Computed values

GeMgSe₂ (No. 164) was studied in HLE17, where its calculated energy gap equals 1.44 eV.
Within PBEsol, Co₃RuY₂ (No. 166) is found to have a lowest optical phonon frequency at Γ (imaginary shown as negative) of 88.80 1/cm.
Within PBEsol, MoNi2 (P6/mmm) (remark: without LO-TO splitting) is found to have a highest optical phonon frequency at Γ of 319 1/cm.
Within LDA, AgPtRu₂ (No. 47) is found to have an electronic density of states near the Fermi level (within about 0.2 eV) of 1.193 states/eV per atom and an average Fermi velocity of 3.271 10⁵ m/s.
Within PET-OMat-S (machine-learned potential), AlB5P5As (Pm) (+1% uniaxial strain along [010]) (remark: without LO-TO splitting) is found to have a highest optical phonon frequency at Γ of 744 1/cm.
Within G0W0+BSE, Bi₂O₆SrZr (No. 146) (at 4 gigapascals) is found to have a 589 nm refractive index with excitonic contributions included of 2.532.
Ge₃SeTe₂ (No. 15) was studied in HSE06, where its calculated minimum direct energy gap equals 0.510 eV.
InSe (No. 12) (-4.5% uniaxial strain parallel to [001]) was studied in rVV10 (remark: doubtful: it relaxed to a cell whose proportions differ from the given one's by over 8%), where its lowest optical phonon frequency at Γ (imaginary shown as negative) equals 45.27 1/cm.
Within HSE06, AlAsS₃Sc₃ (No. 71) is found to have a heat of formation of -1.55 eV atom⁻¹.
Within r2SCAN, C₅Si₄Ti (No. 156) is found to have a length of lattice vector a of 3.115 angstrom, a lattice parameter c of 12.93 angstrom, a mass density of 3.365 g cm⁻³ and an average distance from each atom to its closest neighbor of 1.902 angstrom.
Within HSE06, Hf₂N₄NbZr (No. 47) is found to have a calculated energy gap of 0.00 eV.
Within PET-OMat-S (machine-learned potential), PdTe₂ (No. 58) (remark: without LO-TO splitting) is found to have a highest optical phonon frequency at Γ of 156 1/cm.